[PBEsol] tetragonal europium bismuth thorium oxide (EuBiThO₅) (P4/nmm): Hubbard-I f-to-conduction-band excitation energy = 7.9 eV
[PBEsol] tetragonal samarium gold germanide (SmAu₂Ge₂) (I4/mmm): Hubbard-I f-to-conduction-band excitation energy = 6.3 eV
[PBEsol] YbBrF (P4/nmm): Hubbard-I f-to-conduction-band excitation energy = 3.0 eV
[PBEsol] scheelite-type ytterbium vanadate: Hubbard-I f-to-conduction-band excitation energy = 6.9 eV